First-principles data

Q: What does DFT-LDA give for the (11-20) surface of Ca3SeC3 in P-6m2 (10.1 Å film)?
A: The electron affinity is 2.99 eV.

Q: What does HSE give for a neutral In vacancy (V_{In}) (site 1 of 2) in MgIn2HfO6 in R3 (supercell of 40 atoms)?
A: The calculated widest gap near the Fermi level is 2.030 eV, the calculated gap between filled and empty levels is 1.895 eV, the net spin moment of the cell is 3 μB and the largest spin moment on one atom is 0.715 μB.

Task: estimate the HISS+SOC result for ordered Ge2.5Si4.5C in Pm.
Answer: calculated gap between filled and empty levels 0.030 eV

Task: estimate the TASK result for a (100)-oriented Cs2MgI4 surface in I4/mmm (11.6 Å thick film).
Answer: calculated smallest direct gap 5.085 eV